Calculated properties

| Compound | Space group | System | Functional | Remark | Result |
|---|---|---|---|---|---|
| first intermediate of hydrolysis of the Si-O bond of the SiO2 cluster model SiF3-OSi(OH)3 in water | - | 1 further explicit water, in pure water, associative path; at this point: adduct | ωB97M-V/SMD//B3LYP-D4 | - | Wiberg bond index of the Si–O bond to the leaving group 0.69; IAO charge on the central Si atom 2.06 e; charge of the departing O atom in the intrinsic atomic orbital basis -1.03 e |
| transition state of the gas-phase ligand exchange Sc(Me-amd)Cp2 + SiH3N(CH3)2 → Sc(N(CH3)2)Cp2 + SiH3N(C(CH3)(NCH3))(CH3) | - | singlet path, step 2 of 2; Me-amd: N,N'-dimethylacetamidinate | ωB97X-D3(BJ) | - | d(Si–N) for the bond formed by the reaction 1.78 Å; Mayer bond order (MBO) of the Si–N bond created during the reaction 0.98 |
| 3C-silicon carbide | - | C-site Mg, +1 charge state, spin 1/2, Mg relaxed to an interstitial-like position next to its vacated site, excluding scattering by free carriers | r2SCAN + T-matrix and Boltzmann transport | this method missed its lab check on dopants that give free carriers; the defect's scattering is probably a little low; leaves out scattering by the defect's spin or reorientation; may not be converged in the phonon mesh; rough, as it's largely extrapolated to long waves; rough, as its electronic state depends on the k-points | k_L (300 K, defect conc. 1e21 cm⁻³) 48.8 W/(m·K) |
| amorphous In-Zn oxide (In:Zn = 5:1) | - | O atom (bonded to 3 In; 2.81 Å from the defect) at interstitial H (charge -1; as H on metal; nearest metals In at 1.9 Å, In at 2.0 Å, In at 2.8 Å, Zn at 3.0 Å and In at 3.2 Å) | HSE06 on r2SCAN geometries | such values missed their lab check; a learned potential made the glass; usually not the lowest form at this charge; includes a lasting rearrangement of the glass | ¹⁷O NMR quadrupolar coupling parameter C_Q 5.73 MHz |
| CoCp(CO)2 adsorbed on bare wurtzite ZnO(10-10) | - | coverage 0.75 per nm², intact | rev-vdW-DF2//r2SCAN+rVV10 | not checked against measurements | adsorption energy (negative if bound) -1.69 eV |
| beta-gallium(III) oxide | C2/m | complex formed by Ga-site Ca and interstitial Li, charge +1, spin 1/2, on the Ga site with 6 O at a mean 2.00 Å, about C1 symmetry, nucleus: Ga with 6 O at 1.94 to 2.07 Å, 4.39 Å from the atom with the most spin | HSE06 | - | nuclear quadrupole coupling constant (NQCC) of gallium-69 11.2 MHz; electric field gradient asymmetry parameter 0.25; integrated spin magnetization in the atom's Voronoi volume 0.000 electrons; atomic d spin population ρ_d (PAW sphere) 0.001 electrons |
| Co substitution for W at the (112)[1-10] symmetric tilt GB in C11b-type WSi2 | - | one impurity atom per 0.82 nm² | RPBE | not checked against measurements | impurity segregation energy at the most favourable site with respect to a substitutional lattice site in bulk WSi2 (negative = exothermic) -0.56 eV |
| initially bare Rh(111), after adsorbing 4.0 I per nm² | - | 0.75 nm² cell | r2SCAN+rVV10 | r2SCAN+rVV10's magnetism here may be an artefact | ⟨Q_Bader⟩ for added I bound to 3 Rh at an fcc site -0.11 e; mean I–Rh bond distance for I adsorbed in an fcc hollow and coordinated to 3 Rh 2.676 Å |
| amorphous In-Zn oxide (In:Zn = 2:1) | - | In atom (bonded to 6 O at 2.16 to 2.33 Å), defect-free, quenched sample 8 | HSE06 on r2SCAN geometries | such values missed their lab check, which had only other elements; a learned potential made the glass | ¹¹⁵In NMR quadrupolar coupling parameter C_Q 202 MHz |
| adsorbate-free Ru(0001) surface | - | ordered monolayer of the thiol C18H38S (R-SH → RS* + ½ H2, R = octadecyl) | optB88-vdW on rev-vdW-DF2 geometries | this kind of calculation missed its lab check | most favourable monolayer density in terms of energy per molecule (of 3.97, 4.54 and 5.29) 3.97 molecules/nm² |
| hydroxylated α-Al2O3(0001), with 15.3 bridging OH per nm² | - | reaction O-Ta(NMe2)4* + H2O → O-Ta(NMe2)3(OH)* + HNMe2 (co-reactant's ligand exchange; following O-H* + Ta(NMe2)5 → O-Ta(NMe2)4* + HNMe2; the grafted Ta is bonded to one O of the surface), 1.37 nm² cell | transition-state theory on HSE06-D3(BJ)//r2SCAN+rVV10 | r2SCAN+rVV10 missed its lab check on barriers; a higher saddle may lie on the way | log10(k_f/s⁻¹) at 300 °C starting from the adsorbed pre-reaction complex 5.4; log10(k_f/s⁻¹) at 400 °C starting from the adsorbed pre-reaction complex 6.3 |
| amorphous ternary oxide containing gallium and zinc in a mole ratio of 5 to 1 | - | O atom (neighbours Ga at 1.84 Å (which has 4 O), Ga at 1.88 Å (5 O), Ga at 1.93 Å (5 O)), sample 8, generated by quenching, no defect introduced | r2SCAN ΔSCF | not checked against measurements; a learned potential made the glass | XPS chemical shift ΔE_b of the O 1s level relative to its mean in the defect-free film -0.21 eV |
| bare C54-TiSi2(001) | - | surface Ti atom (bonded to 8 Si, and to F of the adsorbate; level with the adsorbate-free surface's top heavy atom) beside intact adsorbed CF3, coverage 0.64 per nm² | r2SCAN ΔSCF on r2SCAN+rVV10 geometries | its lab check passed, but had no case like this; the thin slab distorts; the surface is metastable, as it has a lower form; its calibration, in a metal, may not carry over | binding energy of the Ti 2p3/2 photoemission line (zero at the Fermi level, calibrated using one measured line) 453.95 eV |
| sulfur replacing one tantalum atom 0.6 Å below the nitrogen-terminated (10-11) face of ε-phase TaN | - | S moves off-site on relaxation | r2SCAN+rVV10 on rescaled rev-vdW-DF2 geometries | the same calculation in rev-vdW-DF2 missed its lab check on pure metals; metastable, as the impurity lies over 1 eV lower away from the site | substitution energy of S for Ta (S referenced to gas-phase H2S minus H2, Ta to solid Ta) 1.08 eV |
| Ag at the coincidence interface of Mo(110) with O-terminated α-quartz SiO2(0001) | - | one solute atom per 1.19 nm², matched at 17:6 surface cells, rotated by 4.7°, SiO2 strained by -0.9% and -4.3% | RPBE | the same calculation in r2SCAN missed its lab check; an idealized interface, with no sites tried inside the SiO2; the partner has distorted; the conductor would break within itself first; the fracture surfaces are metastable; the bare oxygen-rich face may have a lower form | Rice-Wang embrittlement energy per solute atom, signed negative for embrittlers and positive for cohesion enhancers, solute ending up on the Mo fracture surface -1.54 eV |
| (01-12) InF3 surface | - | ligand transfer F* + SnCl4 → Cl* + SnFCl3, which hands Cl to a top In atom (originally bonded to 6 F), 1.17 nm² surface cell | RPBE//r2SCAN+rVV10 | r2SCAN+rVV10 missed its lab check on barriers; a higher saddle may lie on the way; a lower path may exist; a more strongly bound state lies off this path; the barrier may be largely the molecule's release from another site; the saddle may be that of another motion | highest overall barrier between any state and a later state, with the desorption step counted 0.49 eV |